Calculated properties

[r2SCAN] La2SiSb [Cmcm]: net spin moment = 0.00 Bohr magnetons per atom
[r2SCAN] (3-2-12)-oriented Pd3Cs6C4 surface [R-3]: specific surface energy = 0.29 J/m²
[r2SCAN] NbPt [Pmma]: incompressibility = 241 GPa
[r2SCAN] Zr6Si11 [Amm2]: theoretical density = 4.76 g cm⁻³, E_hull (compound itself excluded from the hull) = 145 meV per atom, E_coh per atom = 5.58 eV atom⁻¹, DOS(EF) = 0.34 per eV per atom
[r2SCAN] Sn4Ni [P3121]: formation energy from the elements = 0.04 eV atom⁻¹
[r2SCAN] (001)-oriented PdLaGe surface [P4/nmm]: work function Φ = 2.12 eV
[band alignment (HSE06, as a correction to r2SCAN)] (112)-oriented LaScB2O6 surface [P-1], against: SiC (remark: about 1.1 eV more on a face of like energy): Ev(cubic SiC) − Ev at the HSE06 level = 1.20 eV
[r2SCAN] Ba6In2Al10O25 [C2]: self-trapping energy of the hole polaron = 1.48 eV, depth of the in-gap state of the self-trapped hole = 3.42 eV
[HSE06] Al18AsN17 [Fmm2]: bandgap calculated with spin–orbit coupling (SOC) = 2.17 eV
[r2SCAN] V7Ti6C12 [R-3]: incompressibility = 271 GPa
[r2SCAN] Sn2ZnAgAs4 [I-4]: theoretical density = 5.66 g cm⁻³, E_hull (compound itself excluded from the hull) = 72 meV per atom, E_coh per atom = 2.87 eV atom⁻¹, DOS(EF) = 0.41 per eV per atom
[r2SCAN, initial state alone] normal spinel Al2MgO4, element: O: average O 1s binding energy in the initial-state approximation = 525.58 eV, site-to-site spread (max − min) of O 1s binding energies in the initial-state approximation = 0.00 eV
[r2SCAN] Ru4Hg3SrO12 [C2/m]: max. atomic moment = 1.28 μ_B, saturation magnetisation μ_0M_s = 0.00 T, absolute DOS spin polarization at EF = 0.00 %, FM stabilisation energy against the most favourable competing order = -199 meV per magnetic atom
[r2SCAN] Pt12Ge5 [I4/m]: atomic volume = 15.6 A^3/atom
[HSE06] SnCaTeO6 [Pna21]: computed energy band gap = 3.86 eV
[r2SCAN] Ni3Ge2 [P63/m]: shear modulus μ = 64 GPa, Young's modulus of elasticity = 172 GPa
[HSE06] LiSi2N3 [Cmc21]: formation energy from the elements = -1.23 eV atom⁻¹
[r2SCAN] Nb4O5N3 [Cm]: atomic volume = 13.5 A^3/atom
[r2SCAN] EuSbO4 [P21/c]: degree of elongation of the equilibrium particle shape = 1.22, flatness of the Wulff construction = 1.18, largest {hkl} Wulff area fraction = 23 %, mean specific surface energy of the Wulff polyhedron = 1.24 J/m², ΔEf (5 nm particle) = -2.197 eV atom⁻¹, sphericity of the Wulff shape = 0.91
[HSE06+D3] AsP3S6 [P21/m]: formation energy from the elements = -0.15 eV atom⁻¹
[r2SCAN+rVV10] In2SeS2 [I41md]: formation energy from the elements = -0.67 eV atom⁻¹
[r2SCAN] (010)-oriented NaH2PO4 surface [P21/c]: specific surface energy = 0.33 J/m²
[HSE06] InCd3MgLiO6 [Fdd2]: computed energy band gap = 1.83 eV
[r2SCAN] Sn4Pt6Pd2Sc3 [R-3m]: net spin moment = 0.00 Bohr magnetons per atom